Computed values

PET-OMAD-S (machine-learned potential) predicts that ZrTiS₄ [Imma] has a cell volume per atom of 21 A^3/atom.
PET-OMat-S (machine-learned potential) predicts that La3AuGa2 [P4/mmm] has a cell volume per atom of 27 A^3/atom.